HISS gives a vacancy on the Te sublattice (V_Te) in cubic ZnTe (net magnetization 1 μB (q = +1), 0 μB (q = 0)) (remark: one charge is never the lowest (negative U); this method missed its lab check) an ε(0/+) − E_v of 0.86 eV and an E_c − ε(0/+) of 1.77 eV.
r2SCAN+rVV10 with HSE06 band edges predicts that Cd substituting for In (Cd_In) in In3AlAs4 [P-43m] (atomically ordered alloy, each species in equilibrium with its pure elemental phase) (remark: not checked against measurements) has a formation energy for E_F in the middle of the band gap of 0.83 eV and a thermodynamically stable charge state at E_F = E_VBM + E_g/2 of -1 e.
HSE06 on r2SCAN geometries gives an O atom (bonded to 4 In; 2.75 Å from the defect) at an O vacancy holding two H (charge 0; as two H on metals; the missing O was bonded to 2 In and 1 Zn; nearest metals Zn at 1.9 Å, In at 2.2 Å, In at 2.4 Å, Zn at 3.2 Å and In at 3.4 Å) in non-crystalline In-Zn oxide of metal composition In:Zn = 5:1 (remark: such values missed their lab check; a learned potential made the glass; the structure isn't a minimum in HSE06) a NQCC C_Q for ¹⁷O of 3.58 MHz.
HSE06 predicts that the C–Ti complex (C_N–Ti_Al) in w-AlN (charge +1, spin 1/2, about C3v symmetry, nucleus: Ti with 3 N at 1.92 Å and 1 C at 1.97 Å, part of the defect, 1.97 Å from the atom with the most spin) has a net unpaired spin inside the atomic Voronoi polyhedron of 0.209 electrons, a N_s↑ − N_s↓ in the atom's PAW sphere of 0.026 electrons, a local p-channel spin population (PAW-sphere projection) of 0.027 electrons and a N_d↑ − N_d↓ in the atom's PAW sphere of 0.187 electrons.
HSE06 on r2SCAN geometries predicts that a Ga atom (bonded to 4 O; 3.27 Å from the defect) at interstitial H (charge +1; as a hydroxyl; nearest metals Zn at 2.4 Å, Zn at 2.4 Å, Zn at 2.4 Å, Zn at 2.7 Å and Ga at 2.7 Å) in non-crystalline Ga-Zn oxide of metal composition Ga:Zn = 1:1 (remark: such values missed their lab check; a learned potential made the glass) has a ⁷¹Ga quadrupolar coupling constant C_Q of 15.9 MHz.
r2SCAN+rVV10 on rev-vdW-DF2 geometries gives an ordered monolayer of the carboxylic acid C7HF5O2 (R-COOH → RCOO* + ½ H2, R = pentafluorophenyl) on clean Al(111) single-crystal surface (coverage 2.9 molecules nm⁻², 1 per surface cell) (remark: not checked against measurements; a thicker slab binds a little more weakly) a per-molecule reaction energy ΔE_r (from the uncoated surface and gaseous reactant, ΔE_r < 0 favorable) of -2.09 eV.
r2SCAN gives an O atom (bonded to 1 In and 2 Ga; 3.69 Å from the defect) at interstitial H (charge -1; as a hydroxyl; nearest metals Ga at 2.3 Å, Ga at 2.8 Å, Ga at 2.8 Å, Ga at 2.8 Å and Ga at 3.2 Å) in non-crystalline In-Ga oxide of metal composition In:Ga = 1:5 (remark: not checked against measurements; a learned potential made the glass; the structure isn't a minimum in HSE06; metals trap two of the electrons, and in HSE06 such forms are almost never as stable as charge +1; without the cell's charged background, about 0.2 eV higher per unit of positive charge; with the core hole its sign may differ) an O 1s binding energy shift without final-state effects, relative to the O average in the defect-free film of -0.54 eV and an O 1s binding energy shift in the initial-state approximation, relative to the same atom without the defect of -0.09 eV.
HSE06 gives B occupying a lattice site of Si with additional H near the interface between a film of Si3N4 and its Si(001) substrate (at a depth of 9.3 Å in the Si from interface 1) (remark: one site in one model) a net magnetic moment (spin only) in charge state -1 of 1 μB and a maximum Hirshfeld spin moment on a single atom (Si), charge state -1 of 0.27 μB.
r2SCAN predicts that an O atom (bonded to 1 In and 3 Zn; 3.78 Å from the defect) at an O vacancy (charge +2; the missing O was bonded to 4 Zn; nearest metals Zn at 2.0 Å, Zn at 2.1 Å, Zn at 2.3 Å, Zn at 2.5 Å and Zn at 3.5 Å) in non-crystalline In-Zn oxide of metal composition In:Zn = 1:2 (remark: not checked against measurements; a learned potential made the glass; includes a lasting rearrangement of the glass; without the cell's charged background, about 0.2 eV higher per unit of positive charge; with the core hole its sign may differ) has an O 1s binding energy shift without final-state effects, relative to the O average in the defect-free film of -0.23 eV and an O 1s binding energy shift in the initial-state approximation, relative to the same atom without the defect of -0.11 eV.
r2SCAN+rVV10 predicts that a bilayer of H-MoSeTe (Se-Mo-Te from the bottom) on H-MoSeTe (Te-Mo-Se from the bottom) midway between AbA BaB and AbA CbC stacking (bottom-up stacking notation, uppercase anions) (remark: not checked against measurements) has an energy measured from that of the AbA BaB registry of 19.92 meV per unit cell and an interlayer distance between facing atomic planes of 3.303 Å.
a mean-field microkinetic model on optB88-vdW//rev-vdW-DF2 (worse than guessing on published processes) predicts that thermal ALD of Cu on Cu(111) using Cu(hfac)(cod) followed by HCHO (doses: 10 Pa for 2 s then 100 Pa for 10 s, with 5 s purges, cod: 1,5-cyclooctadiene, hfac: hexafluoroacetylacetonate) (remark: this model missed its lab check; the precursor already loosens a ligand as it lands; the model has no sink for the precursor's carbon, so any that stays limits growth; self-limited growth, with solid C favoured; growth that counts as self-limited may still rise with the dose) has a net growth per cycle (GPC) of Cu at 300 °C of 1.5 atoms/nm².
r2SCAN gives the C_i-H_i defect pair in Co [Fm-3m] (108-site supercell, C–H distance 2.54 Å, 2 shared host neighbors, C coordinated by 6 Co and H by 6 Co) (remark: not checked against measurements; r2SCAN overstates cobalt's moment) a binding energy of the complex (positive if association is favoured) of 0.032 eV.
r2SCAN+rVV10 gives one NH3 molecule in glassy As2Se3 (guest stationary in the most stable position of one cell, its centre 2.97 Å from the nearest atom of the empty glass, nearest guest–host pair N–As at 2.64 Å) (remark: a learned potential made the glass) a 7th highest harmonic normal-mode frequency of the gas species with the glass network fixed of 460 cm^-1, a 8th highest harmonic normal-mode frequency of the gas species with the glass network fixed of 420 cm^-1, a 9th highest harmonic normal-mode frequency of the gas species with the glass network fixed of 210 cm^-1, a 10th highest harmonic normal-mode frequency of the gas species with the glass network fixed of 180 cm^-1 and a 11th highest harmonic normal-mode frequency of the gas species with the glass network fixed of 120 cm^-1.
r2SCAN with HSE06 band edges predicts that interstitial Ag in cubic Sc2O3 [Ia-3] (remark: a further charge may be stable; a lower state may be missing; the guest may have taken a host atom's site) has a minimum stable charge state of -1 e.
transition-state theory on r2SCAN+rVV10 gives a single Al adatom on bare WC(0001), ending in W (remark: this method missed its lab check on barriers; only a scale, as the barrier is under 3 kT) a surface-diffusion hop rate per path, lowest-barrier direction, 100 °C of 2.5e+11 s⁻¹, a surface-diffusion hop rate per path, lowest-barrier direction, 250 °C of 5.2e+11 s⁻¹ and a surface-diffusion hop rate per path, lowest-barrier direction, 400 °C of 7.8e+11 s⁻¹.
r2SCAN predicts that W diffusion along the coincidence interface of Rh(111) with Si-terminated 3C-SiC(111) (matched at 4:3 surface cells, rotated by 30°, SiC strained by 0.7% and 0.7%) (remark: this method missed its lab check; an idealized interface) has an E_seg relative to the most stable bulk Rh site (negative = bound) of -0.07 eV.